Simulation summary

compound, space group, theory, result
rhombohedral AlIn3O6, R-3, DFT (r2SCAN), 1D u_rms(In) at 298 K 0.061 Å; 1D u_rms(Al) at 298 K 0.063 Å; 1D u_rms(O) at 298 K 0.071 Å
tetragonal CrBiGeO6, P42nm, r²SCAN+U, vibrational free energy F_vib at T = 50 K 73 meV per atom; vibrational free energy F_vib at T = 100 K 72 meV per atom; vibrational free energy F_vib at T = 200 K 65 meV per atom; vibrational free energy F_vib at T = 298 K 51 meV per atom; vibrational free energy F_vib at T = 600 K -26 meV per atom; vibrational free energy F_vib at T = 1000 K -183 meV per atom